{"formula": "MoS2 (molybdenum(IV) sulfide)", "case": "sheet, uniaxial ε = +1.5% along the shortest lattice translation", "xc": "r2SCAN", "computed band gap [eV]": 1.57}